Simulation summary

a shorted thin-film capacitor of wurtzite-structured AlN(0001) with O-terminated IrO₂(101) as top and bottom electrodes (8 cation planes thick, rutile IrO2 strained to fit the film, single domain, polarized from bottom to top, with one N moved from the film's outermost layer into the electrode at the top interface, one per 50 Å², neutral cell) was studied in spin-polarized r2SCAN+rVV10 on geometries relaxed without spin (remark: not checked against measurements; an electrode reconstructed; the vacancy moved or changed its form; the defect is spread over several sites), where its energy to move that N into the electrode equals -0.44 eV.